According to TASK, a Si dangling bond (backed by three Si, a model of the Pb1 centre) near the interface of SiO₂/Si(001) (in the silicon, 0.7 Å away from interface 2) (remark: one site in one model; one charge is only metastable; the same calculation in HSE06 failed its lab check) has a (+1/0) charge transition level above the Si VBM of -0.48 eV.

At the HISS level, a •Si≡Si_2O centre near the interface of Si(001)/SiO₂/La:HfO₂ (distance from interface 4 0.4 Å, within Si, underside (001) face adjoining SiO₂) (remark: one site in one model; the same calculation in HSE06 failed its lab check) shows a (+1/0) charge transition level above the Si VBM of 0.38 eV.